Simulation summary

rev-vdW-DF2 gives AlCl2* → AlCl* + Cl* on Al/Rh-terminated RhAl(110) (remark: this method puts whole depositions too far uphill) a reaction energy (each species adsorbed separately) of -0.09 eV.